reaction Mo(CH2CHCH2)Cp(CO)2* → Mo(cyclo[CCHCHCHCH])(CH2CHCH2)(CO)2* + H* on Mo(110) precovered with 9.1 NH per nm², 1.75 nm² cell by r2SCAN+rVV10//rev-vdW-DF2 (remark: the same calculation in rev-vdW-DF2 missed its lab check on clean surfaces' barriers; the layer has a lower arrangement that the search missed; the barrier may be too high, as the path starts above the reactants' lowest state; the layer rearranges into a higher form than its reference, and a lower one may exist) → activation barrier from the adsorbed reactant 2.61 eV, energy of the transition state relative to the gas-phase reactant -0.98 eV, energy of the transition state less that on the clean surface, both relative to the gas 3.67 eV